DFT results

Al2Cu2Te3S (110) (space group C2) by r2SCAN+rVV10 -> surface energy 0.53 J m-2
Cs13LiMgGe16 (space group P21/c), (100) surface by r2SCAN (remark: perhaps lowered by a distortion) -> surface energy 0.23 J m-2
Fe6MnSi (111) (space group Pm-3) by r2SCAN -> surface energy 2.09 J m-2
Ga2Lu2SrOS6 (11-22) (space group P312) by r2SCAN+rVV10 (remark: perhaps lowered by a distortion) -> surface energy 0.69 J m-2
IrNi2Ta (112) (space group I4/mmm), non-spin-polarized by r2SCAN -> surface energy 2.40 J m-2
BeCd3Te4 (102) (space group I-42m) by r2SCAN+rVV10 -> surface energy 0.40 J m-2
Al18Zn7Mo9MgGe (302) (space group P1) by r2SCAN -> surface energy 1.73 J m-2
indium nitride (10-10) (space group P6_3mc) by r2SCAN+rVV10 -> surface energy 1.97 J m-2
ReCr4B3 (101) (space group I4/mcm) by r2SCAN -> surface energy 3.00 J m-2
AlCuScLi (331) (space group F-43m) by r2SCAN -> surface energy 1.44 J m-2
Cs2Dy2SeS3 (space group R-3m), (01-15) surface by r2SCAN+rVV10 -> surface energy 0.56 J m-2
GaLiSiTeS3 (-111) (space group P1) by r2SCAN -> surface energy 0.49 J m-2